Calculated properties

At the MEAM (force field) level, L12 FePd3 [Pm-3m] (+4.5% biaxial strain in the (110) plane, other dimensions held) shows a strain energy of 59.57 meV per atom and a mean in-plane stress σ$_∥$ (positive = tensile) of 13.08 GPa.
At the r²SCAN level, In$_3$Al$_2$GaSb$_6$ [P31m] (+1.5% biaxial strain in the (0001) plane, other dimensions held) shows a strain energy of 5.171 meV per atom and a mean in-plane stress σ$_∥$ (positive = tensile) of 1.662 GPa.
According to r2SCAN+D4, InGa$_3$Te$_2$Se$_2$ [R3m] (+1% biaxial strain in the (0001) plane, other dimensions held) has a strain energy of 1.757 meV per atom and a mean in-plane stress σ$_∥$ (positive = tensile) of 0.958 GPa.
At the rVV10 level, Ge$_2$As$_2$Te$_5$ [P$\bar{3}$m1] (-2.25% uniaxial strain along [11-20], other dimensions held) shows a strain energy of 4.271 meV per atom and a uniaxial tensile stress (negative in compression) of -2.145 GPa.